Simulation summary

Q: What does HSE06 on r2SCAN geometries give for a Ga atom (bonded to 4 O; 2.88 Å from the defect) at interstitial H (charge -1; as H on metal; nearest metals Zn at 1.6 Å, Ga at 1.9 Å, Ga at 2.9 Å, Ga at 2.9 Å and Ga at 3.0 Å) in amorphous Ga-Zn oxide (Ga:Zn = 2:1) (remark: such values missed their lab check; a learned potential made the glass; usually not the lowest form at this charge; the sign means little, as η is near 1)?
A: The quadrupole coupling C_Q of ⁷¹Ga is -15.7 MHz.

Q: What does DFT-r2SCAN give for a Ga atom (bonded to 4 O; 3.00 Å from the defect) at an O vacancy holding one H (charge +1; as H on metal; the missing O was bonded to 2 In and 1 Ga; nearest metals Ga at 1.9 Å, In at 2.1 Å, In at 2.4 Å, Ga at 3.0 Å and In at 3.1 Å) in amorphous In-Ga oxide (In:Ga = 2:1) (remark: such values missed their lab check; a learned potential made the glass)?
A: The quadrupole coupling C_Q of ⁷¹Ga is -18.0 MHz and the field-gradient asymmetry η is 0.58.

Q: What does LAK on r2SCAN geometries give for a Ga atom (bonded to 4 O; 3.39 Å from the defect) at interstitial H (charge -1; as H on metal; nearest metals Zn at 1.6 Å, Zn at 1.8 Å, Ga at 2.8 Å, Zn at 2.9 Å and Zn at 2.9 Å) in a-GaZnO (Ga:Zn = 1:1) (remark: such values missed their lab check; a learned potential made the glass; usually not the lowest form at this charge)?
A: The quadrupole coupling C_Q of ⁷¹Ga is 11.9 MHz.

Q: What does LAK on r2SCAN geometries give for a Ga atom (bonded to 4 O; 3.74 Å from the defect) at interstitial H (charge -1; as H on metal; nearest metals Zn at 1.7 Å, Zn at 1.7 Å, Zn at 2.6 Å, Ga at 2.7 Å and Zn at 2.7 Å) in a-GaZnO (Ga:Zn = 1:2) (remark: such values missed their lab check; a learned potential made the glass; usually not the lowest form at this charge)?
A: The quadrupole coupling C_Q of ⁷¹Ga is -7.3 MHz.

Task: estimate the LAK on r2SCAN geometries result for a Ga atom (bonded to 5 O at 1.84 to 2.15 Å) in a-InGaO (In:Ga = 1:2) (pristine, quenched model 6) (remark: such values missed their lab check; a learned potential made the glass).
Answer: quadrupole coupling C_Q of ⁷¹Ga -30.9 MHz

Q: What does DFT-r2SCAN give for a Ga atom (bonded to 4 O; to 5 O without the defect; 3.08 Å from the defect) at an O vacancy (charge +2; the missing O was bonded to 3 Ga; nearest metals Ga at 2.1 Å, Ga at 2.4 Å, Ga at 3.0 Å, Ga at 3.1 Å and Ga at 3.6 Å) in a-InGaO (In:Ga = 1:5) (remark: such values missed their lab check; a learned potential made the glass; includes a lasting rearrangement of the glass)?
A: The quadrupole coupling C_Q of ⁷¹Ga is -8.0 MHz and the field-gradient asymmetry η is 0.50.

Q: What does DFT-r2SCAN give for a Ga atom (with a share of the trapped electrons; neighbours O at 1.90, 1.91 and 1.93 Å; nearest metal In at 2.68 Å; 3.85 Å from the defect) at interstitial H (charge -1; as a hydroxyl; nearest metals Ga at 2.5 Å, In at 2.7 Å, In at 2.8 Å, In at 3.2 Å and Ga at 3.2 Å) in amorphous InGaZnO_x (In/Ga/Zn molar ratio 1/4/1) (remark: such values missed their lab check; a learned potential made the glass; metals trap two of the electrons, and in HSE06 such forms are almost never as stable as charge +1)?
A: The quadrupole coupling C_Q of ⁷¹Ga is -20.0 MHz and the field-gradient asymmetry η is 0.27.

Task: estimate the r2SCAN with semicore states result for a Ga atom (bonded to 5 O at 1.87 to 2.03 Å) (the higher in coupling of 2 such) in amorphous form of Ga2O3 (pristine, quenched model 7) (remark: such values missed their lab check; a learned potential made the glass).
Answer: quadrupole coupling C_Q of ⁷¹Ga 21.6 MHz

Q: What does DFT-r2SCAN give for a Ga atom (bonded to 4 O; 3.52 Å from the defect) at an O vacancy (charge 0; the missing O was bonded to 3 Ga; nearest metals Ga at 1.6 Å, Ga at 1.7 Å, Ga at 2.1 Å, Zn at 2.8 Å and Ga at 3.0 Å) in a-GaZnO (Ga:Zn = 5:1) (remark: such values missed their lab check; a learned potential made the glass)?
A: The quadrupole coupling C_Q of ⁷¹Ga is -11.9 MHz and the field-gradient asymmetry η is 0.61.

Q: What does LAK on r2SCAN geometries give for a Ga atom (bonded to 4 O; 3.74 Å from the defect) at interstitial H (charge -1; as H on metal; nearest metals Zn at 1.7 Å, Zn at 1.7 Å, In at 3.2 Å, In at 3.2 Å and Zn at 3.5 Å) in amorphous In-Ga-Zn oxide (In:Ga:Zn = 2:1:2) (remark: such values missed their lab check; a learned potential made the glass; usually not the lowest form at this charge)?
A: The quadrupole coupling C_Q of ⁷¹Ga is 17.7 MHz.

Task: estimate the LAK on r2SCAN geometries result for a Ga atom (neighbours O at 1.85, 1.87, 2.15 and 2.16 Å; H at 1.58 Å; nearest metal In at 3.29 Å; 1.58 Å from the defect) at an O vacancy holding two H (charge +2; as one H on metal and a hydroxyl; the missing O was bonded to 2 In and 2 Ga; nearest metals Ga at 1.9 Å, Ga at 2.4 Å, In at 2.5 Å, In at 3.0 Å and In at 3.4 Å) in amorphous InGaZnO_x (In/Ga/Zn molar ratio 2/3/1) (remark: such values missed their lab check; a learned potential made the glass; the sign means little, as η is near 1).
Answer: quadrupole coupling C_Q of ⁷¹Ga 28.0 MHz and field-gradient asymmetry η 0.97

Q: What does DFT-r2SCAN give for a Ga atom (neighbours O at 1.85, 1.85, 1.85 and 1.87 Å; nearest metal Zn at 3.10 Å; 3.13 Å from the defect) at interstitial H (charge +1; as a hydroxyl; nearest metals Ga at 2.4 Å, Zn at 2.6 Å, In at 3.0 Å, Ga at 3.1 Å and Zn at 3.3 Å) in amorphous InGaZnO_x (In/Ga/Zn molar ratio 1/3/2) (remark: such values missed their lab check; a learned potential made the glass)?
A: The quadrupole coupling C_Q of ⁷¹Ga is 10.3 MHz and the field-gradient asymmetry η is 0.44.

Task: estimate the HSE06 on r2SCAN geometries result for a Ga atom (neighbours O at 1.91, 1.94, 2.01 and 2.08 Å; H at 1.55 Å; nearest metal In at 3.04 Å; 1.55 Å from the defect) at interstitial H (charge -1; as H on metal; nearest metals Ga at 1.6 Å, In at 2.8 Å, In at 3.1 Å, In at 3.3 Å and Ga at 3.3 Å) in amorphous InGaZnO_x (In/Ga/Zn molar ratio 4/1/1) (remark: such values missed their lab check; a learned potential made the glass; usually not the lowest form at this charge).
Answer: quadrupole coupling C_Q of ⁷¹Ga -38.1 MHz and field-gradient asymmetry η 0.40

Task: estimate the HSE06 on r2SCAN geometries result for a Ga atom (bonded to 4 O; 3.25 Å from the defect) at an O vacancy holding one H (charge +1; as H on metal; the missing O was bonded to 3 In; nearest metals In at 2.0 Å, In at 2.1 Å, In at 2.3 Å, Zn at 2.8 Å and Ga at 3.3 Å) in amorphous InGaZnO_x (In/Ga/Zn molar ratio 3/1/1) (remark: such values missed their lab check; a learned potential made the glass; includes a lasting rearrangement of the glass).
Answer: quadrupole coupling C_Q of ⁷¹Ga -18.2 MHz

Task: estimate the LAK on r2SCAN geometries result for a Ga atom (bonded to 4 O at 1.84 to 1.90 Å) in amorphous InGaZnO_x (In/Ga/Zn molar ratio 1/1/4) (pristine, quenched model 6) (remark: such values missed their lab check; a learned potential made the glass).
Answer: quadrupole coupling C_Q of ⁷¹Ga 16.2 MHz

Task: estimate the LAK on r2SCAN geometries result for a Ga atom (with a share of the trapped electrons; neighbours O at 1.88, 1.97 and 2.03 Å; nearest metal Zn at 2.71 Å; 1.57 Å from the defect) at an O vacancy (charge 0; the missing O was bonded to 1 In, 1 Ga and 1 Zn; nearest metals Ga at 1.6 Å, Zn at 1.8 Å, In at 2.5 Å, Zn at 3.2 Å and Ga at 3.3 Å) in amorphous In-Ga-Zn oxide (In:Ga:Zn = 1:2:1) (remark: such values missed their lab check; a learned potential made the glass).
Answer: quadrupole coupling C_Q of ⁷¹Ga -27.1 MHz and field-gradient asymmetry η 0.55

Task: estimate the HSE06 on r2SCAN geometries result for a Ga atom (with a share of the trapped electrons; neighbours O at 1.86, 1.87 and 1.91 Å; nearest metal In at 2.64 Å; 2.58 Å from the defect) at an O vacancy holding one H (charge -1; as H on metal; the missing O was bonded to 1 In, 1 Ga and 1 Zn; nearest metals Zn at 1.7 Å, In at 2.0 Å, Ga at 2.6 Å, Ga at 3.4 Å and Ga at 3.6 Å) in amorphous InGaZnO4 (cooled at 3 K/ps) (remark: such values missed their lab check; a learned potential made the glass; metals trap two of the electrons, and in HSE06 such forms are almost never as stable as charge +1).
Answer: quadrupole coupling C_Q of ⁷¹Ga 30.0 MHz and field-gradient asymmetry η 0.09

Task: estimate the LAK on r2SCAN geometries result for a Ga atom (bonded to 4 O at 1.82 to 1.88 Å) in amorphous InGaZnO_x (In/Ga/Zn molar ratio 3/2/1) (pristine, quenched model 8) (remark: such values missed their lab check; a learned potential made the glass; the sign means little, as η is near 1).
Answer: quadrupole coupling C_Q of ⁷¹Ga 14.7 MHz

Q: What does HSE06 on r2SCAN geometries give for a Ga atom (bonded to 4 O and 1 H; to 4 O without the defect; 1.74 Å from the defect) at interstitial H (charge -1; as H on metal; nearest metals Zn at 1.7 Å, Ga at 1.7 Å, Zn at 2.5 Å, Zn at 2.9 Å and Zn at 3.1 Å) in amorphous In-Ga-Zn oxide (In:Ga:Zn = 1:3:6) (remark: such values missed their lab check; a learned potential made the glass; usually not the lowest form at this charge)?
A: The quadrupole coupling C_Q of ⁷¹Ga is 16.4 MHz.

Task: estimate the LAK on r2SCAN geometries result for a Ga atom (with a share of the trapped electrons; neighbours O at 1.87, 1.87 and 1.89 Å; nearest metal Ga at 2.50 Å; 1.58 Å from the defect) at an O vacancy with one H 2.3 Å away (charge -1; as H on metal; the missing O was bonded to 2 Ga and 1 Zn; the metals nearest to the vacant site are Ga at 1.6 Å, Ga at 1.8 Å, Zn at 2.5 Å, Zn at 2.9 Å and Zn at 3.3 Å) in a-GaZnO (Ga:Zn = 1:5) (remark: such values missed their lab check; a learned potential made the glass; metals trap two of the electrons, and in HSE06 such forms are almost never as stable as charge +1).
Answer: quadrupole coupling C_Q of ⁷¹Ga -12.9 MHz and field-gradient asymmetry η 0.49